{"formula": "potassium chloride KCl3", "sg": "R-3m", "xc": "DFT-LDA", "calculated E_gap [eV]": 2.44}